We ran r2SCAN on Fe dissolved in HfN (space group Fm3̄m) (element-rich limits at μi = μi(pure element) or where a vacancy formation energy reaches zero, other compounds neglected) (remark: this method missed its lab check) and found that its equilibrium activation energy of diffusion by Hf vacancies, from its most stable site (Hf-rich) is 4.09 eV, its equilibrium activation energy of diffusion by N vacancies, from its most stable site (Hf-rich) is 3.41 eV, its equilibrium activation energy of diffusion by Hf vacancies, from its most stable site (N-rich) is 3.20 eV and its equilibrium activation energy of diffusion by N vacancies, from its most stable site (N-rich) is 6.06 eV.
We ran LAK on r2SCAN geometries on the F-43m AlAs host with beryllium incorporated at 3.12% of the aluminum lattice positions (6.8×10²⁰ cm⁻³) (neutral dopants arranged periodically, fixed undoped r2SCAN cell, without spin-orbit interaction) (remark: not checked against measurements) and found that its shift of the valence band edge on doping (aligned at the host's cores) is 0.090 eV, its spectral weight kept by the valence band edge is 99 %, its share of the valence band edge on Be is 1.0 %, its shift of the conduction band edge on doping (aligned at the host's cores) is 0.068 eV, its spectral weight kept by the conduction band edge is 100 % and its share of the conduction band edge on Be is 0.8 %.